AlN (aluminum nitride), Sr at the Al position (Sr_{Al}), charge -1, atom: Al with 4 N at 1.82 to 1.92 Å, 3.2 Å from the defect / HSE06 ΔSCF on r²SCAN geometries (remark: such values missed their lab check, which had only other elements) / ΔBE(Al 2p) vs. defect-free bulk: -0.68 eV
first intermediate (IM1) of the aqueous Hf(OH)3-OHf(OH)3 + H2SO4 reaction (Hf–O cleavage, HfO2 cluster model), 3 further explicit waters, etchant at 1 mol/L, its parts already together, a path on which the metal first binds the new group; at this point: with the bond whole and a new group other than water on the metal / B3LYP-D4/C-PCM / length of the Hf–O bond to the leaving group: 2.152 angstrom